Cd1 O1 (Fm-3m), bismuth dopant on a cadmium site (Bi(Cd)), 1 of 16 replaced by PBEsol -> N(E) within ~0.4 eV of E_F 0.049 states/eV per atom
Hf3ZrN2 (C2/m), O substituting for N (next to 4 Hf and 2 Zr), 1 in 12 by PBEsol -> N(E) within ~0.4 eV of E_F 0.680 states/eV per atom
Nb1 S3 Te1 W1 (Pm), neutral sulfur vacancy (V(S)) (site 3 of 3), 36-site supercell by r2SCAN+D3(BJ) -> N(E) within ~0.4 eV of E_F 0.413 states/eV per atom
Mn4 Ru1 W1 (F-43m) by r²SCAN (remark: doubtful: the average over energy may be far from the value at the Fermi level itself, and can even change the other way) -> N(E) within ~0.4 eV of E_F 1.188 states/eV per atom
Fe2 Ni1 Te2, gallium dopant on an iron site (Ga(Fe)) in a sheet, 1 of 8 replaced by PBEsol -> N(E) within ~0.4 eV of E_F 0.812 states/eV per atom, near-E_F spin polarization -26.88 %, largest local spin magnetic moment μ_spin 2.383 μB
Mg4 Zn3 (P6/mmm), neutral magnesium vacancy (V(Mg)) (14-fold site), 42-site supercell by HISS -> N(E) within ~0.4 eV of E_F 0.286 states/eV per atom
B2 Ca1 Co3 (P6/mmm), lanthanum dopant on a calcium site (La(Ca)), 1 of 6 replaced by HSE06 -> N(E) within ~0.4 eV of E_F 0.168 states/eV per atom
TaW2B4 (Immm) by PBEsol (remark: doubtful: it relaxed to a cell whose proportions differ from the given one's by over 8%) -> N(E) within ~0.4 eV of E_F 0.313 states/eV per atom
Ag1 Au7 Cd2 (Cm) by PBEsol -> N(E) within ~0.4 eV of E_F 0.285 states/eV per atom, mixing enthalpy with respect to C2/m Au7Ag3 and C2/m Au7Cd3 -9.264 meV atom⁻¹
TaNbC2 (P31m), neutral Nb-on-Ta antisite (3-fold site), 36-atom cell by PBEsol -> N(E) within ~0.4 eV of E_F 0.530 states/eV per atom
Ga1 Nb4 Ni1 (P4/mcc), neutral niobium vacancy (V(Nb)), 24-site supercell by r2SCAN+rVV10 -> N(E) within ~0.4 eV of E_F 0.856 states/eV per atom
Au1 Cu2 Ni1 Sn2 (C2/m) by r²SCAN -> N(E) within ~0.4 eV of E_F 0.339 states/eV per atom
Ba1 La3 Te4 (Cmmm) by vdW-DF3-opt2 -> N(E) within ~0.4 eV of E_F 0.681 states/eV per atom
Ag3 Al2 La1 (P6/mmm), gold dopant on a silver site (Au(Ag)), dopant: Au, 5.56% by r²SCAN -> N(E) within ~0.4 eV of E_F 0.528 states/eV per atom
B3 Mo2 Sc2 (P-1) by optB86b-vdW -> N(E) within ~0.4 eV of E_F 0.502 states/eV per atom
Ag8 Mg1 Sr3 (Cm), neutral strontium interstitial (Sr(i)), 36-site supercell by HSE06 (remark: doubtful: a label or description may not fit the structure that was computed) -> N(E) within ~0.4 eV of E_F 0.418 states/eV per atom
C2 W1 Y1 (Pnma), boron dopant on a carbon site (B(C)) (next to 2 W), 1 of 16 replaced by r²SCAN -> N(E) within ~0.4 eV of E_F 0.308 states/eV per atom
C7 Nb2 W5 (P-6m2), nitrogen dopant on a carbon site (N(C)) (site 2 of 4), dopant: N, 14.3% by LDA -> N(E) within ~0.4 eV of E_F 0.266 states/eV per atom
Ru2 Ta1 Ti3 (P4/mmm), molybdenum dopant on a tantalum site (Mo(Ta)), 1 of 4 replaced by r²SCAN -> N(E) within ~0.4 eV of E_F 0.628 states/eV per atom
Se1 Si1 Th1 (I4/mmm), indium dopant on a silicon site (In(Si)), 1 of 10 replaced by HSE06 (remark: doubtful) -> N(E) within ~0.4 eV of E_F 0.189 states/eV per atom
ordered In0.5Al0.5As0.5Sb0.5 (Pmmn), neutral aluminum on the antimony site (Al(Sb)), 32-site supercell by LDA -> N(E) within ~0.4 eV of E_F 0.387 states/eV per atom
A15 Nb3Au, calcium dopant on a niobium site (Ca(Nb)), 1 of 24 replaced by r²SCAN -> N(E) within ~0.4 eV of E_F 1.045 states/eV per atom
Bi3 In3 Se8 (R-3m) by v2-sregTM -> N(E) within ~0.4 eV of E_F 0.245 states/eV per atom
As1 C1 Nb1 Ti1 (P-3m1), boron dopant on a carbon site (B(C)) (next to 6 Nb), 1 of 8 replaced by OFR2 -> N(E) within ~0.4 eV of E_F 0.318 states/eV per atom